formula	symmetry	theory	mean bond length between the Zr site and its 10 nearest neighbours [angstrom]
Cu2ZrTe3	P21/m	rev-vdW-DF2	2.946